DFT results

With HSE06, we obtain for tetragonal PdNi2Sn [P4/mmm] a formation energy from the elements of -0.30 eV/atom.
With r2SCAN, we obtain for rhombohedral Pb6SnS7 [R-3] a formation energy from the elements of -0.65 eV/atom.
Calculations on orthorhombic MgZnO2 [Pmma] with LDA (remark: doubtful: it includes the strain energy of another functional's geometry) yield a formation energy from the elements of -2.37 eV/atom.
Calculations on orthorhombic NbRhPt3 [Cmcm] with HSE06 (remark: doubtful: it includes the strain energy of another functional's geometry) yield a formation energy from the elements of -0.67 eV/atom.
With PBEsol, we obtain for orthorhombic Lu5ScZn5Si [Cmm2] a formation energy from the elements of -0.40 eV/atom.
Calculations on monoclinic Cu2AgTaSSe3 [Cm] with r2SCAN yield a formation energy from the elements of -0.61 eV/atom.
Calculations on TaFeGe [P63mc] with PET-OMat-S (machine-learned potential) yield a formation energy from the elements of -0.24 eV/atom.
Calculations on orthorhombic MnFe5Al6 [Cmmm] with SevenNet-0 (machine-learned potential) yield a formation energy from the elements of -0.35 eV/atom.
With PBEsol, we obtain for triclinic La2Co2B3C [P1] a formation energy from the elements of -0.24 eV/atom.
With PET-OMat-S (machine-learned potential), we obtain for NiAu2Sb6 [P-31m] a formation energy from the elements of -0.06 eV/atom.
Calculations on monoclinic LiScTiRuO6 [P2_1] with SevenNet-l3i5 (machine-learned potential) yield a formation energy from the elements of -2.36 eV/atom.
With r2SCAN, we obtain for ZrTaCoSi2 [I-4m2] a formation energy from the elements of -0.46 eV/atom.
Calculations on Sc2RuPd [P4/mmm] with HSE06 (remark: doubtful: it includes the strain energy of another functional's geometry) yield a formation energy from the elements of -1.00 eV/atom.
Calculations on monoclinic Hf2Ta3Nb3C8 [C2/m] with HSE06 yield a formation energy from the elements of -0.82 eV/atom.
With PET-OMat-S (machine-learned potential), we obtain for monoclinic Mg2Ge2PAs3 [C2] a formation energy from the elements of -0.27 eV/atom.
With r2SCAN, we obtain for tetragonal Hf2CrSi2 [P4/mbm] (remark: doubtful: it includes the strain energy of another functional's geometry) a formation energy from the elements of -0.61 eV/atom.
Calculations on orthorhombic PdPt5Ge3 [Amm2] with r2SCAN yield a formation energy from the elements of -0.41 eV/atom.
Calculations on tetragonal NiPdTl12 [I4/mmm] with LDA (remark: doubtful: it includes the strain energy of another functional's geometry) yield a formation energy from the elements of 0.07 eV/atom.
Calculations on monoclinic Cu2SiS3 with r2SCAN (remark: doubtful: it includes the strain energy of another functional's geometry) yield a formation energy from the elements of -0.56 eV/atom.
Calculations on triclinic Ti3Se2S3Te [P1] with vdW-DF-cx (remark: doubtful: it includes the strain energy of another functional's geometry) yield a formation energy from the elements of -1.37 eV/atom.
Calculations on tetragonal WSi2C3 [I-4m2] with r2SCAN yield a formation energy from the elements of 0.20 eV/atom.
With SOGGA, we obtain for orthorhombic SrNiIn [Pnma] (remark: doubtful: it includes the strain energy of another functional's geometry) a formation energy from the elements of -0.21 eV/atom.
Calculations on monoclinic Sc2Nb2Fe2Si3Ge [Cm] with HSE06 (remark: doubtful: it includes the strain energy of another functional's geometry) yield a formation energy from the elements of -0.37 eV/atom.
Calculations on rhombohedral Sc2SbTe [R-3m] with LDA (remark: doubtful: it includes the strain energy of another functional's geometry) yield a formation energy from the elements of -1.17 eV/atom.